NiSi in #62, randomly distributed Zr_Si substitutional defects, c = 3.1/100 per lattice site, or 6% relative to Si sites only / PBEsol (remark: many defects may have changed form on relaxing) / smallest nearest-neighbour separation between zirconium atoms 2.96 Å / minimum interatomic distance r$_{min}$ for Zr-Si pairs 2.65 Å / minimum interatomic distance r$_{min}$ for Zr-Ni pairs 2.44 Å / smallest nearest-neighbour separation between silicon atoms 2.44 Å / minimum interatomic distance r$_{min}$ for Si-Ni pairs 2.19 Å / smallest nearest-neighbour separation between nickel atoms 2.39 Å